Simulation summary

## SnGeSi4O12 (C222)
rigid-ion Morse (force field) results
remark: doubtful: the cell and its end members may not have kept one structure
excess enthalpy over a mechanical mixture of C222 GeSi2O6 and C222 SnSi2O6: 6.266 meV atom⁻¹